Computed values

crystal  symmetry  system  theory  result
NaBiS2  Cccm  -  r²SCAN+rVV10  highest hole effective mass in any crystal direction 4.21 mₑ; splitting between the top two valence bands at the VBM 0.40 eV; minimum energy separation to the next conduction band for states near the CBM 0.03 eV; closest approach in energy of the top valence band to the next lower band around the VBM 0.32 eV; larger of the average electron and hole effective masses 0.25 mₑ
LiNbO3-type MgTiO3  R3c  temperature: 600  r2SCAN meta-GGA  4-phonon to total scattering rate ratio for heat-carrying modes (phonon BTE, r2SCAN, 600 K) 9 %; r2SCAN BTE mean free path Λ_50 at 50% thermal conductivity accumulation at 600 K 12.3 nm
LuRhIn5  P4/mmm  -  r2SCAN meta-GGA  total magnetic moment per atom 0.00 μB per atom
HgWO4  I4_1/amd  -  a calculation of effective masses (r²SCAN on HSE06's structure, without spin-orbit coupling)  average hole effective mass 1.91 mₑ; electron effective mass for density of states calculations 1.50 mₑ; m*_e along the lightest axis 1.42 mₑ; largest principal value of the conduction-band effective mass tensor 1.80 mₑ; vertical energy gap from the conduction band edge to the next band up 0.94 eV; DOS effective mass m_d* for holes 1.85 mₑ
ThAg2Hg  Fm-3m  -  DFT (PBEsol)  theoretical density 12.44 g/cm3; D(E_F) 0.42 per eV per atom
BiPSeS3  P-1  -  r²SCAN+D4  atomic volume 25.9 Å³ per atom
Cu4TiTe4  P-43m  -  r2SCAN meta-GGA  electron band mass 2.78 mₑ
K2BaSnTe4  I-42m  -  r2SCAN meta-GGA  ε_∞ (r2SCAN) 6.03
Cu2IrCl6  R-3  -  optB86b-vdW  atomic volume 20.8 Å³ per atom
Zn2(AsO3)(OH)  P1  -  r2SCAN meta-GGA  theoretical density 3.78 g/cm3; energy relative to the most stable decomposition products 56 meV atom⁻¹; crystal binding energy relative to isolated atoms 3.83 eV/atom
LiInGa  Cmcm  -  r2SCAN meta-GGA  atomic volume 19.2 Å³ per atom
Sc(CN2)F  Pmmm  -  HSE06 hybrid DFT  total magnetic moment per atom 0.00 μB per atom